amorphous In-Zn oxide (In:Zn = 5:1), In atom (bonded to 6 O at 2.12 to 2.43 Å), defect-free, quenched sample 4 by LAK on r2SCAN geometries (remark: such values missed their lab check, which had only other elements; a learned potential made the glass) => quadrupole coupling constant C_Q of ¹¹⁵In -238 MHz
amorphous In-Zn oxide (In:Zn = 2:1), In atom (bonded to 5 O at 2.08 to 2.28 Å), defect-free, quenched sample 3 by LAK on r2SCAN geometries (remark: such values missed their lab check, which had only other elements; a learned potential made the glass) => quadrupole coupling constant C_Q of ¹¹⁵In 307 MHz
amorphous indium gallium oxide with an atomic In:Ga ratio of 2:1, In atom (bonded to 6 O; 2.99 Å from the defect) at interstitial H (charge -1; as a hydroxyl; nearest metals Ga at 2.5 Å, In at 2.7 Å, In at 2.8 Å, In at 3.0 Å and In at 3.1 Å) by HSE06 on r2SCAN geometries (remark: such values missed their lab check, which had only other elements; a learned potential made the glass; it may ionize in a larger cell; metals trap two of the electrons, and in HSE06 such forms are almost never as stable as charge +1; includes a lasting rearrangement of the glass) => quadrupole coupling constant C_Q of ¹¹⁵In 332 MHz
non-crystalline In–Ga–Zn oxide with [In]:[Ga]:[Zn] = 3:2:1, In atom (bonded to 5 O at 2.06 to 2.20 Å) (the lower in coupling of 2 such), no defects, quench #8 by r2SCAN with semicore states (remark: such values missed their lab check, which had only other elements; a learned potential made the glass; the sign means little, as η is near 1) => quadrupole coupling constant C_Q of ¹¹⁵In 182 MHz